{"formula": "WO₂F₂", "sg": "Cc", "case": "freestanding sheet, 1 layer", "xc": "rSCAN", "VBM depth below vacuum [eV]": 9.34}
{"formula": "barite-type TlO₄Cl", "case": "(010) slab, 8.6 Å film", "xc": "HSE06", "VBM depth below vacuum [eV]": 8.33}
{"formula": "Sr2SbBr", "sg": "R-3m", "case": "(11-20) surface, 7.1 Å film", "xc": "r2SCAN", "VBM depth below vacuum [eV]": 3.58}
{"formula": "ScAgP₂Se₆", "sg": "P3̄1c", "case": "freestanding sheet, 1 layer", "xc": "rVV10", "VBM depth below vacuum [eV]": 5.81}